| formula | symmetry | method | result |
|---|---|---|---|
| scandium zirconium nickel antimonide (ScZrNi2Sb2) | I-42d | HSE | theoretical band-gap energy (incl. SOC) 0.00 eV |
| rubidium silver titanium selenide (RbAg3TiSe4) | P-43m | HSE | theoretical E_g 2.14 eV |
| Cs2NaAlAs2 | Ibam | r²SCAN+rVV10 | 5p orbital population per Cs atom (occupied states) 5.9; mean energy of the filled cesium 5p states measured from the valence band edge -9.53 eV; 3p orbital population per Al atom (occupied states) 1.9; 4s orbital population per As atom (occupied states) 1.6; mean energy of the filled arsenic 4s states measured from the valence band edge -9.59 eV; 4p orbital population per As atom (occupied states) 4.4 |
| intermetallic Pd2PtGa2 | Cmc21 | r²SCAN | absorption cross section per unit volume of a small sphere in water from 400 to 700 nm 17 μm²/μm³; absorption cross section per unit volume of a small sphere in water from 700 to 1350 nm 5.5 μm²/μm³ |